First-principles data

* TaRuSi (space group Pnma, No. 62), (010) surface plane, 3.8 Å thick film: r2SCAN E_surf 2.70 J/m^2
* Na2FeBr4 (space group Cmmm, No. 65), substitutional Cl on the Br site (5-fold site), 25% Cl doping: PBEsol+SOC total spin moment per cell 3.998 μB, maximum local spin moment 3.492 μB, largest absolute orbital contribution to an atom's magnetic moment 0.139 μB
* ordered BaGaAlSe3.5S0.5 (space group Cm, No. 8): r2SCAN Debye temperature from elastic constants 217.3 K
* Ni2AgAl3 (space group P4/mmm, No. 123), neutral antisite Ni on the Ag sublattice, 24-atom supercell, referenced to the pure elements: MACE-MPA-0 (machine-learned potential) ΔE_f -0.53 eV